Simulation summary

PBEsol+SOC run on L10 RhMn (P4/mmm) finished: magnetization M = 0.0 μB/atom